Computed values

Within r2SCAN, V_O defect in the interface region of a-SiO2 on a-InGaZnO4 (0.7 Å into the amorphous InGaZnO4 from interface 2, at a site bonded to 1 In + 1 Si + 1 Zn) (remark: one site in one model; shallow levels aren't counted; a lower structure may be missing) is found to have a stable charge q between the valence and conduction band edges of a-InGaZnO4 of 2 e.